monoclinic NaAlTe2 [C2]
functional: DFT-LDA
mean electron effective mass: 0.77 m_e

AgAu2In [P4/mmm]
functional: GGA-PBEsol
remark: doubtful: the cell and its end members may not have kept one structure
energy of mixing from Ag3In and Au3In in the Pm-3m structure: -41.23 meV/atom

orthorhombic AgCuAu2 [Pmm2]
functional: GGA-PBEsol
volume: 15.6 Å³/atom

tetragonal Hf4PtPd [P4/mmm]
functional: HSE
remark: without LO-TO splitting
highest zone-center phonon frequency: 176 cm-1

tetragonal RuPdGe2 [P4/mmm]
functional: MACE-MPA-0 (machine-learned potential)
formation energy: -0.21 eV/atom

TiAg2Au [I4/mmm]
functional: EAM (force field)
remark: without LO-TO splitting
highest zone-center phonon frequency: 219 cm-1

tetragonal NiAl2 [I4/mcm]
functional: r²SCAN
volume: 13.6 Å³/atom

AuAg [P4/nmm]
functional: HSE
theoretical band gap: 0.00 eV

Na3Sr3AsSb2 [P-62m], at 1.5 GPa
functional: WC
volume: 28.5 Å³/atom

α-boron [R-3m]
functional: GGA-PBEsol
lowest optical phonon at the zone centre (negative if imaginary): 489.3 cm⁻¹
mean electronic relative permittivity: 9.515
long-wavelength refractive index (mean over directions): 3.085
birefringence (extraordinary less ordinary index): -0.443
observed: B (beta-rhombohedral, R-3m): electronic permittivity 8.4 (polycrystal, short-wavelength side of the 21 um absorption band); B (phase not stated): refractive index 3.4

orthorhombic Ti3C [Cmcm]
functional: GGA-PBEsol
density of states within about 0.2 eV of the Fermi level: 0.907 states/eV per atom

orthorhombic Ga2Al3P3As2 [Imm2], pressure: 3 GPa
functional: GGA-PBEsol
lowest optical phonon at the zone centre (negative if imaginary): 75.67 cm⁻¹
mean electronic relative permittivity: 9.630
long-wavelength refractive index (mean over directions): 3.103